DFT results

* a-InGaZnO₄ obtained at a quenching rate of 3 K ps⁻¹, O atom (bonded to 4 In at 2.16 to 2.40 Å), quenched structure 3, no defects: r²SCAN with semicore states (remark: such values missed their lab check; a learned potential made the glass) quadrupole coupling C_Q of ¹⁷O 1.30 MHz
* amorphous In-Ga-Zn oxide (In:Ga:Zn = 2:1:2), O atom (bonded to 2 In and 1 Zn at 1.91 to 2.22 Å), defect-free, quenched sample 1: LAK on r²SCAN geometries (remark: such values missed their lab check; a learned potential made the glass) quadrupole coupling C_Q of ¹⁷O 2.86 MHz
* amorphous mixed oxide of indium, gallium and zinc in the atomic proportions 5:1:3, O atom (bonded to 1 In, 1 Ga and 2 Zn; 3.57 Å from the defect) at an O vacancy (charge 0; the missing O was bonded to 2 In and 2 Zn; nearest metals In at 1.4 Å, Zn at 1.8 Å, Zn at 2.6 Å, In at 2.6 Å and Zn at 3.1 Å): HSE06 on r²SCAN geometries (remark: such values missed their lab check; a learned potential made the glass; the sign means little, as η is near 1) quadrupole coupling C_Q of ¹⁷O -1.43 MHz
* amorphous In-Ga-Zn oxide (In:Ga:Zn = 1:2:1), O atom (bonded to 2 In and 2 Ga; 3.87 Å from the defect) at an O vacancy (charge +2; the missing O was bonded to 1 In and 2 Ga; nearest metals In at 1.8 Å, Ga at 1.9 Å, Ga at 2.2 Å, Ga at 3.5 Å and Zn at 3.7 Å): LAK on r²SCAN geometries (remark: such values missed their lab check; a learned potential made the glass; includes a lasting rearrangement of the glass; the sign means little, as η is near 1) quadrupole coupling C_Q of ¹⁷O -1.56 MHz